First-principles data

| formula | symmetry | theory | remark | result | measured |
|---|---|---|---|---|---|
| Tl3NbS4 | I-43m, cubic | r²SCAN+rVV10 | - | computed band gap 2.6 eV | band gap 2.58 eV |
| LiTiP2O7 | P2_1, monoclinic | r²SCAN+U | the magnetic order is undecided | largest atomic moment 0.71 μB; magnetisation 0.09 T; lead of parallel spins over the best other order 0.0 meV per magnetic atom | - |